First-principles data

* diamond cubic Si in Fd-3m, Ge on Si's site next to interstitial Li, charge +1, C3v symmetry: RPBE at r2SCAN's lattice bond length r(Li–Ge) at the defect centre (64-site cell, one-point Brillouin-zone sampling) 2.444 Å